{"formula": "Zn2Hf3", "sg": "P4/mmm", "xc": "r2SCAN", "volume [Å³ per atom]": 18.6}
{"formula": "C18H12N2O2", "sg": "P-1", "xc": "r2SCAN+rVV10", "electrons per atom (filled shells, N 2p)": 3.3, "band centre from the valence band top (filled shells, N 2p) [eV]": -3.61}
{"formula": "La2CoGeO6", "sg": "P21/c", "xc": "r2SCAN+U", "largest spin moment within a sphere [μB]": 2.60, "best other order less best altermagnet [meV per magnetic atom]": -1.6}
{"formula": "AlMnLi2S4", "sg": "P2/m", "xc": "r2SCAN shifted to the HSE06 gap", "refractive index at 589 nm (at 19° from a)": 2.04, "refractive index at 589 nm (along b)": 2.78, "refractive index at 589 nm (at 39° from c)": 2.81}
{"formula": "ZrAgAuIn", "sg": "F-43m", "xc": "r2SCAN", "formation energy [eV per atom]": -0.35}
{"formula": "AuNi2CoN", "sg": "P4/mmm", "xc": "r2SCAN", "magnetisation [T]": 0.49, "spin polarisation at Fermi level [%]": -48}
{"formula": "C14H13O5P", "sg": "P-1", "xc": "r2SCAN+rVV10", "hole mass (at 10° from the normal to the ac plane) [m_e]": 4.5, "hole mass (at 9° from c) [m_e]": 10}
{"formula": "BiInAu2", "sg": "Pmmn", "xc": "r2SCAN", "nearest neighbours (Au–Au) [Å]": 2.75, "nearest neighbours (Au–In) [Å]": 2.84, "nearest neighbours (Au–Bi) [Å]": 2.99}
{"formula": "KPuVBr6", "sg": "P-31c", "xc": "r2SCAN+U", "quadrupole coupling size (V) [MHz]": 0.238, "highest NQR line (V) [MHz]": 0.047, "field gradient Vzz (Br) [×10²¹ V/m²]": -12.5, "field gradient's asymmetry (Br)": 0.46, "quadrupole coupling size (Br) [MHz]": 93.0, "highest NQR line (Br) [MHz]": 48.1}
{"formula": "OsSe2", "sg": "Pa-3", "xc": "HSE06", "theoretical least direct gap [eV]": 0.64, "theoretical band gap with spin-orbit coupling [eV]": 0.35, "theoretical least direct gap with spin-orbit coupling [eV]": 0.35}
{"formula": "CuIr5Sc6", "sg": "Immm", "xc": "r2SCAN", "reflectance (450 nm) [%]": 32, "reflectance (550 nm) [%]": 50, "reflectance (633 nm) [%]": 60, "reflectance (650 nm) [%]": 62}
{"formula": "Zn6Nb6N", "sg": "Fd-3m", "xc": "r2SCAN", "states at the Fermi level per eV per atom of its element (Nb 4d)": 0.61, "states at the Fermi level per eV per atom of its element (Zn 3d)": 0.012, "states at the Fermi level per eV per atom of its element (N 2p)": 0.037}